Computed values

When HexSH adsorbed on bare W(110) (non-dissociative adsorption, θ = 0.88 nm⁻²) is calculated with vdW-DF2 (remark: at best metastable, as a reacted form is lower in r2SCAN+rVV10), the shortest bond from adsorbate S to surface W is 2.54 Å.